{"formula": "monoclinic AgLi2AsSe3S", "sg": "Cm", "xc": "WC", "remark": "doubtful: it includes the strain energy of another functional's geometry", "enthalpy of formation [eV atom⁻¹]": -0.49}
{"formula": "triclinic In2Lu6S11O", "sg": "P1", "xc": "HSE06 hybrid DFT", "calculated VBM–CBM gap [eV]": 2.81}
{"formula": "hexagonal W2VCN2", "sg": "P-6m2", "case": "neutral vanadium vacancy (Vac_V), periodic cell with 24 atoms", "xc": "BEEF-vdW", "electronic DOS in a window of about ±0.4 eV centered on the Fermi energy [states/eV per atom]": 0.353}
{"formula": "(110)-oriented tetragonal intermetallic AgCu surface", "sg": "P4/mmm", "case": "6.1 Å thick film", "xc": "HSE06 hybrid DFT", "calculated VBM–CBM gap [eV]": 0.00}
{"formula": "cubic gold silver antimonide (AuAgSb)", "sg": "F-43m", "case": "(110) slab, 13.6 Å thick film", "xc": "optB86b-vdW", "electron work function [eV]": 4.82}
{"formula": "Mg6SeSTe4", "sg": "Cm", "xc": "HSE06 hybrid DFT", "calculated VBM–CBM gap [eV]": 2.89}
{"formula": "trigonal intermetallic Ba6Pd2Zn", "sg": "P-31m", "xc": "r2SCAN meta-GGA", "enthalpy of formation [eV atom⁻¹]": -0.32}
{"formula": "triclinic cadmium tin selenide (CdSnSe2)", "sg": "P-1", "case": "neutral tin vacancy (V_Sn) (site 1 of 2), periodic cell with 24 atoms", "xc": "HSE06 hybrid DFT", "calculated energy separation between the highest filled and lowest empty states [eV]": 0.185}
{"formula": "orthorhombic ordered RbLiZn0.5Cd0.5Se2", "sg": "C222", "xc": "GGA-PBEsol", "direction-averaged hole mass m_h (harmonic mean) [mₑ]": 0.554, "Voigt–Reuss–Hill shear modulus [GPa]": 15.31, "VRH Young's modulus [GPa]": 38.45, "highest phonon frequency at q = 0 for the cell used in the calculation [1/cm]": 366.9, "RbLiZnSe2–RbLiCdSe2 mixing energy (I-4m2 endmembers as reference) [meV/atom]": -2.806, "Poisson's ratio from the Hill-averaged bulk and shear moduli": 0.256}
{"formula": "Sc4Ni3Sn", "sg": "C2/m", "xc": "r2SCAN meta-GGA", "remark": "doubtful: the k-mesh, or the interpolation on it, may be too coarse", "lattice constant a [Å]": 7.982, "lattice constant b [Å]": 4.601, "lattice parameter c [Å]": 7.981}
{"formula": "triclinic Ga7BAs4Sb4", "sg": "P1", "case": "neutral arsenic on the antimony site (As_Sb) (site 2 of 4), 32-atom cell, μ_i = μ_i(pure element)", "xc": "MACE-MPA-0 (machine-learned potential)", "E_form [eV]": -0.33}
{"formula": "monoclinic tantalum tin selenide (Ta2SnSe4)", "sg": "Cm", "case": "neutral selenium vacancy (V_Se) (3-fold site), periodic cell with 35 atoms", "xc": "GGA-PBEsol", "electronic DOS in a window of about ±0.4 eV centered on the Fermi energy [states/eV per atom]": 0.390}
{"formula": "Hf4Ir3Zn", "sg": "I4/mmm", "case": "neutral Hf-on-Zn antisite, 32-atom cell", "xc": "r2SCAN meta-GGA", "average outward displacement of the defect's nearest neighbors [Å]": 0.045, "greatest distance moved by any host atom [Å]": 0.216}
{"formula": "(110)-oriented tetragonal GeSiC surface", "sg": "I41md", "case": "14.2 Å thick film", "xc": "HSE06 hybrid DFT", "ionization potential (IP) [eV]": 5.32}
{"formula": "cubic K2SBr6", "sg": "Fm-3m", "xc": "PET-MAD-S 1.6+D3(BJ) (machine-learned potential)", "enthalpy of formation [eV atom⁻¹]": -1.12}
{"formula": "A15 Mo3Ge", "sg": "Pm-3n", "case": "substitutional hafnium on the molybdenum site (Hf_Mo), 1 out of 24", "xc": "r2SCAN meta-GGA", "substitution energy E_sub [eV]": -0.50}
{"formula": "rhombohedral intermetallic Ag7In6", "sg": "R-3m", "case": "neutral silver vacancy (V_Ag) (6-fold site), Ag-rich environment, 26 atoms per supercell", "xc": "r2SCAN meta-GGA", "E_form [eV]": 0.53}
{"formula": "monoclinic magnesium cobalt oxide (Mg2Co3O8)", "sg": "C2/m", "xc": "r2SCAN meta-GGA", "maximum site-projected spin moment [Bohr magnetons]": 0.798}
{"formula": "hexagonal Mn3Ge", "sg": "P63/mmc", "case": "Sc substituting for Mn, 1 in 18", "xc": "r2SCAN meta-GGA", "substitution energy E_sub [eV]": 0.59}
{"formula": "monoclinic ordered HfS0.2Se1.6Te0.2", "sg": "Cm", "xc": "DFT-LDA", "remark": "doubtful: the gap is so narrow that the bands may be inverted", "electron effective mass m* [mₑ]": 0.43}
{"formula": "orthorhombic SnCd3S2TeSe", "sg": "Pmm2", "xc": "PET-OMat-S (machine-learned potential)", "volume [Å³/atom]": 24.5}
{"formula": "hexagonal barium palladium germanide (BaPd2Ge)", "sg": "P63/mmc", "case": "(11-20) slab, 4.4 Å thick film", "xc": "r2SCAN meta-GGA", "specific surface energy [J m-2]": 0.80}
{"formula": "orthorhombic intermetallic Zr8Fe3Pt", "sg": "C222", "xc": "GGA-PBEsol", "enthalpy of formation [eV atom⁻¹]": -0.32}
{"formula": "(010)-oriented orthorhombic intermetallic V11Cr surface", "sg": "Cmmm", "case": "18.8 Å thick film", "xc": "r2SCAN meta-GGA", "specific surface energy [J m-2]": 2.68}